{"formula": "TiTa₃B₈", "sg": "P6/mmm, #191", "xc": "r2SCAN", "degree of cancellation of the positive thermal expansivity contribution by negative-γ phonon modes at room temperature (r2SCAN meta-GGA) [%]": 0.00, "mean linear thermal expansion coefficient at room temperature within the full quasi-harmonic approximation (r2SCAN) [ppm/K]": 6.5}
{"formula": "Zn₂SiO₄-III", "sg": "Pnma, #62", "xc": "r2SCAN", "formation energy [eV atom⁻¹]": -2.25, "experimental value": "Zn2SiO4 (R-3): formation enthalpy = -1636.7 kJ/mol (298 K)"}
{"formula": "CoGa4Al", "sg": "I4/mcm", "xc": "r2SCAN, from the optical spectrum", "ωp,intra [eV]": 2.94}
{"formula": "Cu₂ZnGeTeS₃", "sg": "P1, #1", "case": "(011) slab", "xc": "r2SCAN", "specific surface energy [J/m^2]": 0.43}
{"formula": "Sb₃SeS₃", "sg": "P1̄, #2", "xc": "r2SCAN+rVV10", "modulus of elasticity in shear [GPa]": 10, "Young modulus [GPa]": 24}
{"formula": "TmZr₂Sn", "sg": "Cmcm, #63", "xc": "r2SCAN", "remark": "4f levels left out", "computed band-gap energy [eV]": 0.00}
{"formula": "TiSn₂O₄", "sg": "P4₂/mbc, #135", "xc": "r2SCAN0", "high-frequency dielectric constant ε∞": 5.58, "lowest zone-center optical phonon frequency [cm⁻¹]": 52, "max. Gamma-point phonon frequency (incl. LO/TO splitting) [cm⁻¹]": 692}
{"formula": "LiY₆Ni₂", "sg": "Immm, #71", "xc": "r2SCAN", "ρ_calc [g/cm3]": 4.72, "decomposition energy (negative if stable) [meV/atom]": 31, "cohesive energy Ec [eV atom⁻¹]": 4.11, "DOS(EF) [per eV per atom]": 0.85}
{"formula": "Hg₃WO₆", "sg": "P1̄, #2", "xc": "an optimally tuned hybrid (PBE-based)", "optimally tuned αSR [%]": 20.3, "⟨r²⟩ − ⟨r⟩² of the Wannier function used for tuning [Å²]": 0.87}
{"formula": "ordered Mg₀.₇₅Zn₀.₂₅Se", "sg": "Pmn2₁, #31", "xc": "G0W0@r2SCAN (with r2SCAN's spin-orbit coupling added)", "computed smallest direct gap from G0W0 with spin-orbit coupling [eV]": 4.06, "computed energy of the minimum direct gap above Eg in G₀W₀ with SO coupling [eV]": 0.00}
{"formula": "Ti8O13", "sg": "R-3", "case": "(11-23) surface", "xc": "r2SCAN", "specific surface energy [J/m^2]": 0.80}
{"formula": "K₂SiP₂", "sg": "Ibam, #72", "xc": "ensemble Monte Carlo (on r2SCAN's valleys corrected by HSE06)", "remark": "with couplings borrowed from higher states", "maximum of the electron velocity–field curve [10⁷ cm/s]": 0.87, "electric field to reach 90% of the maximum electron drift velocity [kV/cm]": 290, "electron mobility parallel to the electric field (Monte Carlo) [cm2/V·s]": 43, "ensemble-averaged electron energy at a field strength of 100 kV/cm [eV]": 0.049, "electron v_avg from x = 0 to 50 nm under an applied field of 100 kV/cm [10⁷ cm/s]": 0.38, "v_drift (electrons, F = 100 kV/cm) [10⁷ cm/s]": 0.39}
{"formula": "Bi₁₂OsO₂₀", "sg": "I23, #197", "xc": "r2SCAN", "energy separation to the next conduction band at the CBM [eV]": 0.18, "minimum splitting between the top two valence bands near the VBM [eV]": 0.00, "lowest hole effective mass in any crystal direction [m0]": 5.55, "largest principal effective mass of holes [m0]": 5.55, "energy separation between the VBM and the opposite-spin valence band edge [eV]": 0.00, "vertical energy spacing from the valence band edge to the next band below [eV]": 0.09}
{"formula": "Cr5Si", "sg": "Cmmm", "xc": "r2SCAN", "formation energy [eV atom⁻¹]": -0.06}
{"formula": "AgCdInS₃", "sg": "Cm, #8", "xc": "ensemble Monte Carlo (on r2SCAN's valleys corrected by HSE06)", "electron v_avg from x = 0 to 50 nm under an applied field of 100 kV/cm [10⁷ cm/s]": 2.99, "v_drift (electrons, F = 100 kV/cm) [10⁷ cm/s]": 1.32}
{"formula": "stannite Ag₂ZnSiS₄", "xc": "Boltzmann equation in r2SCAN", "r2SCAN coherence fraction κC/(κP + κC) at room temperature [%]": 16.87, "ratio of maximum to minimum directional lattice thermal conductivity at room temperature from the Boltzmann transport equation with the r2SCAN functional": 1.51, "300 K lattice thermal conductivity (LTC) in the lowest-κ direction from r2SCAN Boltzmann transport calculations [W/m·K]": 0.73, "mean relative phonon linewidth at room temperature (r2SCAN) [%]": 5.2, "BTE-calculated mean phonon thermal conductivity κph at room temperature using the r²SCAN functional [W/m·K]": 0.97}